SiSe$_{2}$ [Pa$\bar{3}$]
functional: HSEsol
theoretical band gap: 0.00 eV
measured: SiSe2 (phase not stated): band gap = 2.4 eV

chalcopyrite CuGaTe$_{2}$ [I$\bar{4}$2d]
functional: PBE0
theoretical band gap: 1.93 eV
measured: band gap = 1.23 eV (chalcopyrite)

MoW3 [Ama2]
functional: r²SCAN+SOC
theoretical band gap: 0.00 eV

InAlSb2 [P-4m2], -2.25% biaxial strain in the (001) plane
functional: GW (G0W0@PBE)
theoretical band gap: 0.87 eV